Calculated properties

At the r2SCAN+rVV10 level, a surface Ge atom (bonded to H and 2 Ge, and to Ge of the adsorbate; level with the adsorbate-free surface's top heavy atom) beside reacted GeCl4 (split into Cl3Ge (on Ge) and Cl (on Si)) on Si₀.₅Ge₀.₅(100)-(2×1) with the dangling bond of every dimer atom saturated by one H (at a coverage of 0.82/nm²) (remark: one random arrangement of the alloy; other products may be lower) shows a germanium–hydrogen bond length of 1.55 Å, a shortest Ge–Ge bond of 2.43 Å, a longest Ge–Ge bond length of 2.45 Å and a germanium–germanium bond length to the adsorbed species of 2.45 Å.